β-Si3N4(0001) with surface densities of 6.0 nm⁻² for NH2 and 6.0 nm⁻² for NH, band of the rock of NH2 bonded to N (mixed with the bend of NH bonded to Mo and N; wag of NH2 bonded to two Si; one mode per cell) at the reacting site after the step N-MoF5* + N2H4 → N-MoF4(NHNH2)* + HF (earlier: MoF6 binds at N-H and loses F as HF; one surface proton had also moved), computational cell 1.5 nm² in area
functional: r²SCAN+rVV10
remark: such values missed their lab check in r2SCAN+rVV10; the product may have lower forms
harmonic vibrational frequency: 1222 cm^-1
ν̃_harm with H replaced by ²H: 883 cm^-1